## 5-fold site on the GaF3(01-12) surface, reaction Ga(TMEDA)* + 3 F* → Ga vacancy + GaF3(TMEDA)(g) (TMEDA = tetramethylethylenediamine) at a top Ga atom (originally bonded to 5 F), 2.01 nm² cell
r2SCAN+rVV10 results
remark: not checked against measurements
energy change on desorption of the etch product: 5.73 eV

## InF3(01-12), reaction In(PMe3)* + 3 F* → In vacancy + InF3(PMe3)(g) at a top In atom (originally bonded to 6 F), 1.17 nm² cell
HSE06-D3(BJ)//r2SCAN+rVV10 results
remark: not checked against measurements
energy change on desorption of the etch product: 4.81 eV

## F-terminated α-Al2O3(0001) (15.3 F/nm²), reaction Al(HCOO)2* + F* → Al vacancy + AlF(HCOO)2(g) at a top Al atom (originally bonded to 3 O and 3 F), 1.37 nm² cell
RPBE//r2SCAN+rVV10 results
remark: not checked against measurements
energy change on desorption of the etch product: 0.46 eV

## fluorinated (-111)-oriented slab of monoclinic ZrO2 with 18.0 × 10¹⁴ fluorine atoms per cm², reaction Zr(C2H5)2* + 2 F* → Zr vacancy + ZrF2(C2H5)2(g) at a top Zr atom (originally bonded to already come out onto the surface, 6.4 Å from its site, and has 6 F), in a rebuilt form of the surface, 1.33 nm² cell
r2SCAN+rVV10 results
remark: not checked against measurements; the surface has many rebuilt forms, and lower ones may exist; the surface is metastable, as it has a lower form
energy change on desorption of the etch product: 2.54 eV

## CoCl2(10-14), reaction Co(CH3CN)2* + 2 Cl* → Co vacancy + CoCl2(CH3CN)2(g) at a top Co atom (originally bonded to 5 Cl), 1.49 nm² cell
RPBE//r2SCAN+rVV10 results
remark: not checked against measurements
energy change on desorption of the etch product: -0.22 eV

## surface site with coordination number 5 on α-AlF3(01-12), reaction AlBr2* + F* → Al vacancy + AlFBr2(g) at a top Al atom (originally bonded to 5 F), 1.92 nm² cell
rev-vdW-DF2//r2SCAN+rVV10 results
remark: not checked against measurements; a state may be metastable
energy change on desorption of the etch product: 3.62 eV

## (10-10) surface of fluorinated wurtzite-type ZnO, 11.9 F atoms/nm², reaction Zn(OCH3)* + F* → Zn vacancy + ZnF(OCH3)(g) at a top Zn atom (originally bonded to 4 F and 1 O), 1.34 nm² cell
rev-vdW-DF2//r2SCAN+rVV10 results
remark: not checked against measurements; the surface is metastable, as it has a lower form
energy change on desorption of the etch product: 2.64 eV

## MnCl2(10-14), reaction Mn(CO)2* + 2 Cl* → Mn vacancy + MnCl2(CO)2(g) at a top Mn atom (originally bonded to 5 Cl), 1.58 nm² cell
RPBE//r2SCAN+rVV10 results
remark: not checked against measurements; a state may be metastable; another spin state is close in energy
energy change on desorption of the etch product: 0.07 eV